At the DFT (LDA) level, CdMg3ZnO5 in P1 (remark: doubtful: it includes the strain energy of another functional's geometry) shows a mixing enthalpy with respect to I4̄ CdZn₄O₅ and I4̄ CdMg₄O₅ of -3.544 meV per atom.